Simulation summary

MACE-MPA-0+D3(BJ) (machine-learned potential) run on CsRbAs2O4 in #26 finished: heat of formation = -1.68 eV per atom
r²SCAN+rVV10 run on La2B4O8BrCl in P1 (remark: doubtful: it includes the strain energy of another functional's geometry) finished: energy relative to the composition-weighted average of LaB2O4Cl and LaB2O4Br in their P-1 forms = 1.214 meV/atom